Simulation summary

PBE+D3(BJ) run on muriate of potash, (110) film, about 8 Å thick, with Na for the outermost K finished: calculated smallest direct gap = 3.507 eV